Computed values

A neutral Zn atom on Al's site in bare AlN(11-20) (1.07 nm² cell) was studied in r²SCAN+rVV10 (remark: this method missed its lab check), where its ΔE_seg from layer 5 to the surface layer (negative = favourable) equals -1.05 eV, its segregation energy from the fifth atomic layer to the second atomic layer (negative if favourable) equals -0.18 eV, its segregation energy from the fifth atomic layer to the third atomic layer, negative if favourable equals -0.14 eV and its segregation energy from the fifth atomic layer to the fourth atomic layer (negative if favourable) equals -0.05 eV.